Formula, Space group, Theory, Result
bismuth nickel telluride BiNi₂Te₃, C2/m, r2SCAN+rVV10, number of 6s electrons per bismuth atom in filled states 1.9; band center ε_6s − E_F of occupied Bi states -11.12 eV; number of 6p electrons per bismuth atom in filled states 3.0; band center ε_6p − E_F of occupied Bi states -3.29 eV; number of 3d electrons per nickel atom in filled states 8.9; band center ε_3d − E_F of occupied Ni states -2.43 eV
Hf4NiCuP2, Pm, r2SCAN meta-GGA, number of 3p electrons per phosphorus atom in filled states 3.8; band center ε_3p − E_F of occupied P states -4.64 eV
cesium potassium thallium arsenide Cs₂KTlAs₂, Ibam, r2SCAN+rVV10, number of 6p electrons per thallium atom in filled states 1.8; number of 4s electrons per arsenic atom in filled states 1.7; occupied As 4s band center relative to the valence band maximum -9.34 eV; number of 4p electrons per arsenic atom in filled states 4.2; occupied As 4p band center relative to the valence band maximum -0.99 eV
Ba₆Au₃IBr₂, C2/m, r2SCAN+rVV10, number of 4p electrons per bromine atom in filled states 5.8; band center ε_4p − E_F of occupied Br states -5.50 eV
SrPd(PO4)2, C2/c, r2SCAN meta-GGA, number of 4d electrons per palladium atom in filled states 7.8; occupied Pd 4d band center relative to the valence band maximum -4.00 eV; number of 3p electrons per phosphorus atom in filled states 1.0; occupied P 3p band center relative to the valence band maximum -5.37 eV; number of 2p electrons per oxygen atom in filled states 5.0; occupied O 2p band center relative to the valence band maximum -3.29 eV
SrCo₂Zn₃ intermetallic, P6/mmm, r2SCAN meta-GGA, number of 3d electrons per cobalt atom in filled states 7.9; band center ε_3d − E_F of occupied Co states -2.39 eV; number of 3d electrons per zinc atom in filled states 10; band center ε_3d − E_F of occupied Zn states -7.46 eV
YTiAsO, P4/nmm, r2SCAN meta-GGA, number of 4d electrons per yttrium atom in filled states 1.4; band center ε_4d − E_F of occupied Y states -4.61 eV; number of 3d electrons per titanium atom in filled states 3.0; band center ε_3d − E_F of occupied Ti states -1.72 eV; number of 4s electrons per arsenic atom in filled states 1.6; band center ε_4s − E_F of occupied As states -11.39 eV
KGdPo₂, R3̄m, r2SCAN+rVV10, number of 6p electrons per polonium atom in filled states 4.8; occupied Po 6p band center relative to the valence band maximum -1.69 eV
cesium thallium mercury bromide CsTlHgBr₄, P2₁/m, r2SCAN+rVV10, number of 5p electrons per cesium atom in filled states 6.0; occupied Cs 5p band center relative to the valence band maximum -6.94 eV; number of 6s electrons per thallium atom in filled states 2.0; occupied Tl 6s band center relative to the valence band maximum -3.31 eV; number of 6p electrons per thallium atom in filled states 0.8; number of 5d electrons per mercury atom in filled states 10
C₂₄H₁₆Mo₃N₄O₉, C2, r2SCAN+rVV10, number of 2p electrons per nitrogen atom in filled states 3.6; occupied N 2p band center relative to the valence band maximum -4.37 eV; number of 1s electrons per hydrogen atom in filled states 0.7; occupied H 1s band center relative to the valence band maximum -5.65 eV; number of 4d electrons per molybdenum atom in filled states 3.4; occupied Mo 4d band center relative to the valence band maximum -4.20 eV
TaRu5Ga4, P4/mmm, r2SCAN meta-GGA, number of 4p electrons per gallium atom in filled states 2.0; band center ε_4p − E_F of occupied Ga states -3.98 eV
TlCaO₂Br, P2₁/m, r2SCAN meta-GGA, number of 6s electrons per thallium atom in filled states 0.9; occupied Tl 6s band center relative to the valence band maximum -5.07 eV; number of 6p electrons per thallium atom in filled states 0.7; occupied Tl 6p band center relative to the valence band maximum -2.49 eV; number of 4p electrons per bromine atom in filled states 5.6; occupied Br 4p band center relative to the valence band maximum -1.63 eV